r²SCAN gives ReNiSi (space group P-62m) an E_form of -0.35 eV per atom.
r²SCAN+rVV10 gives AlSrLiSb2 (space group #156) a volume of 27.8 A^3/atom.
r²SCAN gives MnRbCl4 (space group #148) a net magnetic moment μ of 0.67 μB/atom.
r²SCAN+rVV10 predicts that CrCsI3 (space group #60) has a maximum altermagnetic spin splitting of 0.01 eV, an average altermagnetic spin splitting of 0.001 eV and an energy by which the lowest altermagnetic ordering is favored over its best non-AM competitor of 2.9 meV per magnetic atom.
r²SCAN+D4 predicts that LuBr3 (space group #194) has a net magnetic moment μ of 0.00 μB/atom.
GGA-PBE predicts that TaLaON2 (space group #33) has a ρ of 8.96 g cm⁻³, a signed distance to the hull of all other phases (positive above) of -45 meV per atom and an atomization energy per atom of 7.17 eV per atom.
r²SCAN predicts that NbRuAg2O6 (space group #5) has an E_form of -1.42 eV per atom.
HSE predicts that AgKS (space group #63) has a calculated E_g^dir of 3.49 eV.
r²SCAN gives BiAuK2 (space group #63) a calculated E_g^dir of 1.33 eV.
r²SCAN+rVV10 gives Cd3Lu2S6 (space group #12) a ρ of 6.05 g cm⁻³, a signed distance to the hull of all other phases (positive above) of 64 meV per atom and an atomization energy per atom of 4.32 eV per atom.
r²SCAN predicts that Fe2K3F8 (space group #139) has an E_form of -2.70 eV per atom.
r²SCAN predicts that LaAg4F12 (space group Im-3) has an E_form of -1.97 eV per atom.
r²SCAN+U gives NaBaVO4 (space group P1) an E_form of -2.76 eV per atom.
GGA-PBE gives RhCrO3 (space group #161) a net magnetic moment μ of 0.60 μB/atom.
r²SCAN+rVV10 gives CuK2P (space group #63) an E_form of -0.43 eV per atom.
diffusion Monte Carlo on cohesion (with LDA's fixed nodes) gives α-BeI2 (space group Ibam) an atomisation energy per atom calculated with diffusion QMC of 2.72 eV per atom. When BeI2 (phase not stated) is measured, the cohesive energy is 165.6 kcal/mol (298 K).
r²SCAN+rVV10 predicts that BiNa2Sb (space group #14) has a net magnetic moment μ of 0.00 μB/atom.
r²SCAN gives NiCoTa4 (space group #97) a volume of 15.4 A^3/atom.
r²SCAN+U gives CoRb3O3Br (space group #176) (remark: the magnetic order is undecided) a largest local moment of 1.01 μB, a saturation magnetisation μ_0M_s of 0.06 T and an energy change from FM to the most stable non-FM ordering of 0.0 meV per magnetic atom.
HSE gives AlLiK2H6 (space group #166) a calculated E_g^dir of 4.05 eV.
r²SCAN predicts that Pd2ScLi (space group #225) has a net magnetic moment μ of 0.00 μB/atom.
HSE predicts that Rb3P7 (space group #76) has a volume of 32.2 A^3/atom.
r²SCAN+U predicts that MnF3 (space group P6/m) has a largest local moment of 3.31 μB, a saturation magnetisation μ_0M_s of 0.75 T and an energy change from FM to the most stable non-FM ordering of 13 meV per magnetic atom. Measurements on MnF3 (monoclinic, C2/c) find an ordered moment of 4 μB (for Mn, 4.2 K).
r²SCAN predicts that MnFeCo2 (space group Fm-3m) has a volume of 11.5 A^3/atom.